First-principles data

gaseous BBr2I, name: dibromoiodoborane by r²SCAN-D4//ωB97X-D3(BJ) (remark: not checked against measurements) => E(neutral) − E(anion) with both at the neutral equilibrium geometry 0.67 eV, EA_adiab 1.19 eV, anion vertical electron detachment energy (VEDE) 2.06 eV